Simulation summary

[HSE06] LaTiO2N [I212121]: calculated Eg^dir = 2.34 eV, volumetric mass density = 6.36 g/cc
[r²SCAN+U] CdNi₂O₃ [P-3m1]: ΔHf = -1.21 eV per atom
[r²SCAN] K₂MnO₂ [Immm]: atomic volume = 16.2 Å^3/atom
[GGA-PBE] Rb₃IrO₄ [Pmn2₁]: net magnetic moment μ = 0.00 Bohr magnetons per atom
[r²SCAN+rVV10] AgPbOBr [P4/nmm]: atomic volume = 26.4 Å^3/atom
[r²SCAN] ScVBO₄ [Pnma]: volumetric mass density = 4.10 g/cc, formation energy with respect to competing phases = 13 meV atom⁻¹, E_coh = 6.75 eV per atom
[r²SCAN+rVV10] KCrCl₂ [C2/m]: net magnetic moment μ = 0.00 Bohr magnetons per atom
[PBE0] MgMn(HF₂)₂F₂ [P4/mnc]: calculated Eg = 6.21 eV
[HSE06] KBaTa₂S₆ [P-3m1]: calculated Eg = 0.00 eV
[r²SCAN] Ba₂La₂Ag₃O₈ [I4/mmm]: ΔHf = -2.13 eV per atom
[r²SCAN] FePdF₆ [P2/c]: ΔHf = -2.02 eV per atom
[r²SCAN] B2 rubidium fluoride: net magnetic moment μ = 0.00 Bohr magnetons per atom